Q: What does PBEsol give for BiBr6InK2 (No. 146)?
A: The elastic stiffness c13 is 13.72 GPa, the elastic stiffness c33 is 17.07 GPa, the elastic stiffness c44 is 7.64 GPa, the Poisson's ratio (Hill) is 0.368, the longitudinal wave velocity of the polycrystalline aggregate is 2.402 km s⁻¹ and the transverse elastic wave velocity in the polycrystal is 1.099 km s⁻¹.

Task: estimate the PBEsol result for FrNa2Ag3Sb2 (R-3m).
Answer: elastic stiffness c13 14.95 GPa, elastic stiffness c33 9.03 GPa, elastic stiffness c44 19.05 GPa, Poisson's ratio (Hill) 0.237, longitudinal wave velocity of the polycrystalline aggregate 2.123 km s⁻¹ and transverse elastic wave velocity in the polycrystal 1.247 km s⁻¹

Q: What does rVV10 give for Ca6SO2Br6 (P-31m) (on the lattice of Ca6SO2Cl6)?
A: The elastic stiffness c13 is 40.57 GPa, the elastic stiffness c33 is 91.51 GPa, the elastic stiffness c44 is 25.27 GPa and the Poisson's ratio (Hill) is 0.310.

Task: estimate the PBEsol result for Ir2MgMo (No. 123).
Answer: elastic stiffness c13 153.7 GPa, elastic stiffness c33 251.4 GPa, elastic stiffness c44 148.4 GPa, Poisson's ratio (Hill) 0.255, longitudinal wave velocity of the polycrystalline aggregate 5.098 km s⁻¹ and transverse elastic wave velocity in the polycrystal 2.923 km s⁻¹